First-principles data

Formula	Space group	Theory	DOS near EF (about ±0.2 eV) [states/eV per atom]	Mean Fermi velocity ⟨vF⟩ [10⁵ m/s]
rhombohedral Au2AgZn	R-3m	vdW-DF3-opt2	0.255	11.69